Simulation summary

## RbPdF3 (rubidium palladium fluoride) [#221]
HSE results
coupling between nearest neighbours by HSE06 (positive if antiferromagnetic): 47.37 meV